Relaxed structures from a DFT study of the aqueous cleavage of the Ge-Ge bond of GeH(GeH3)2-GeH3 (a cluster model of germanium) by NH2O⁻; 3 further explicit waters

They can include metastable forms and fragments. Learned potentials proposed many of the starting structures.

The reactants' complex (4 Ge, 18 H, 1 N and 4 O atoms, charge -1, singlet), relaxed in B3LYP-D4 in a continuum of water:
27
pbc="F F F"
Ge 0.125 -0.725 -3.033
Ge 0.756 1.278 -1.793
Ge 2.877 0.928 -0.642
Ge -1.035 1.992 -0.302
O -0.872 -1.93 1.608
N 0.406 -1.504 1.125
O -1.774 -0.165 3.235
O 0.991 0.618 2.718
O -2.492 -1.933 -0.404
H -1.349 -0.664 -3.489
H 1.007 -0.886 -4.292
H 0.308 -1.983 -2.16
H 0.972 2.42 -2.819
H 4.045 0.995 -1.653
H 2.925 -0.454 0.04
H 3.118 2.008 0.433
H -0.526 3.012 0.738
H -2.15 2.673 -1.128
H -1.664 0.805 0.447
H 0.302 -1.267 0.131
H 1.025 -2.323 1.131
H -1.416 -0.869 2.567
H -2.271 0.46 2.687
H 0.103 0.634 3.123
H 0.893 -0.159 2.079
H -2.447 -1.027 -0.745
H -1.858 -1.934 0.399

The products' complex (4 Ge, 18 H, 1 N and 4 O atoms, charge -1, singlet), relaxed in B3LYP-D4 in a continuum of water:
27
pbc="F F F"
Ge -1.257 -2.48 0.575
Ge -1.409 -0.835 -1.231
Ge 0.494 -0.564 -2.745
Ge 2.405 -0.265 1.715
O -0.443 0.623 -0.062
N -1.206 1.158 1.005
O 0.303 3.231 1.968
O -2.413 -2.038 -2.451
O 0.781 2.817 -0.931
H -2.591 -3.243 0.771
H -0.19 -3.547 0.229
H -0.865 -1.884 1.947
H -2.629 0.123 -1.229
H 0.283 0.612 -3.729
H 0.692 -1.836 -3.605
H 1.825 -0.3 -2.005
H 2.747 0.97 0.867
H 3.648 -0.67 2.535
H 2.004 -1.433 0.802
H 1.257 0.064 2.682
H -2.135 1.406 0.638
H -0.284 2.464 1.671
H 1.075 2.805 2.368
H 0.333 1.951 -0.701
H -1.863 -2.795 -2.702
H -1.371 0.404 1.683
H 0.808 3.26 -0.064

An intermediate (4 Ge, 18 H, 1 N and 4 O atoms, charge -1, singlet), relaxed in B3LYP-D4 in a continuum of water:
27
pbc="F F F"
Ge 3.056 -0.344 -2.22
Ge 2.231 0.321 -0.014
Ge 1.131 -1.411 1.32
Ge -2.853 1.023 1.978
O 0.972 1.675 -0.282
N -0.232 1.207 -0.905
O 0.148 2.757 2.148
O -2.604 -2.169 -0.368
O -0.529 -1.331 -2.021
H 2.588 -1.772 -2.561
H 4.597 -0.309 -2.241
H 2.515 0.631 -3.284
H 3.27 1.135 0.787
H 1.951 -1.685 2.597
H -0.277 -0.933 1.715
H 1.022 -2.718 0.512
H -3.149 0.353 0.545
H -4.374 1.494 2.178
H -3.052 -0.352 2.778
H -0.964 1.281 -0.186
H -0.456 1.915 -1.61
H 0.523 2.433 1.299
H -0.735 2.314 2.183
H -2.848 -1.336 0.079
H -1.857 -1.908 -0.957
H -0.349 -0.429 -1.629
H 0.274 -1.843 -1.84
